Simulation summary

1. Ru$_{2}$GdP$_{2}$ in #139: DFT (r2SCAN) interband imaginary permittivity ε″ at 3 eV 12, interband imaginary permittivity ε″ at 5 eV 11
2. CrCo3 in Pmmn: DFT (r2SCAN) interband imaginary permittivity ε″ at 3 eV 18, interband imaginary permittivity ε″ at 5 eV 6.1
3. Cu$_{2}$BaAs$_{4}$ in #70: DFT (r2SCAN) interband imaginary permittivity ε″ at 3 eV 12, interband imaginary permittivity ε″ at 5 eV 8.4
4. Zr2Co in C2/m: DFT (r2SCAN) interband imaginary permittivity ε″ at 0.5 eV 82, interband imaginary permittivity ε″ at 0.75 eV 50, interband imaginary permittivity ε″ at 1 eV 42, interband imaginary permittivity ε″ at 1.25 eV 38, interband imaginary permittivity ε″ at 1.5 eV 32, interband imaginary permittivity ε″ at 2 eV 26
5. Sn$_{2}$Al$_{3}$NiSc$_{3}$ in #189: DFT (r2SCAN) interband imaginary permittivity ε″ at 0.5 eV 19, interband imaginary permittivity ε″ at 0.75 eV 12, interband imaginary permittivity ε″ at 1 eV 16, interband imaginary permittivity ε″ at 1.25 eV 25, interband imaginary permittivity ε″ at 1.5 eV 26, interband imaginary permittivity ε″ at 2 eV 17
6. Cu$_{3}$NiY$_{4}$ in #25: DFT (r2SCAN) interband imaginary permittivity ε″ at 3 eV 7.7, interband imaginary permittivity ε″ at 5 eV 5.3
7. Cr$_{4}$NbSc in #216: DFT (r2SCAN) interband imaginary permittivity ε″ at 3 eV 20, interband imaginary permittivity ε″ at 5 eV 9.8
8. Ga$_{2}$Pd$_{5}$Sc in #139: DFT (r2SCAN) interband imaginary permittivity ε″ at 3 eV 17, interband imaginary permittivity ε″ at 5 eV 7.1
9. Sn$_{4}$Pd$_{2}$LaBa in #38: DFT (r2SCAN) interband imaginary permittivity ε″ at 3 eV 11, interband imaginary permittivity ε″ at 5 eV 7.4
10. Ga$_{3}$ZnAu$_{4}$Ba$_{2}$ in #115: DFT (r2SCAN) interband imaginary permittivity ε″ at 3 eV 6.4, interband imaginary permittivity ε″ at 5 eV 6.2
11. Mo$_{9}$Ta$_{2}$ in #12: DFT (r2SCAN) interband imaginary permittivity ε″ at 0.5 eV 64, interband imaginary permittivity ε″ at 0.75 eV 34, interband imaginary permittivity ε″ at 1 eV 31, interband imaginary permittivity ε″ at 1.25 eV 32, interband imaginary permittivity ε″ at 1.5 eV 33, interband imaginary permittivity ε″ at 2 eV 29
12. In$_{3}$Mg$_{2}$Ba in #63: DFT (r2SCAN) interband imaginary permittivity ε″ at 3 eV 11, interband imaginary permittivity ε″ at 5 eV 3.0
13. In$_{3}$Zn$_{4}$AgSr$_{2}$ in #115: DFT (r2SCAN) interband imaginary permittivity ε″ at 3 eV 10, interband imaginary permittivity ε″ at 5 eV 4.4
14. OsY$_{2}$B$_{6}$ in #55: DFT (r2SCAN) interband imaginary permittivity ε″ at 3 eV 15, interband imaginary permittivity ε″ at 5 eV 11
15. TaRhIr2 in P4/mmm: DFT (r2SCAN) interband imaginary permittivity ε″ at 3 eV 37, interband imaginary permittivity ε″ at 5 eV 13
16. HoZn2 in Imma: DFT (r2SCAN) interband imaginary permittivity ε″ at 3 eV 8.1, interband imaginary permittivity ε″ at 5 eV 8.7